{"compound": "Li3AlGa2O6", "space_group": "C2/m", "method": "LDA", "electron band mass [m0]": 0.47}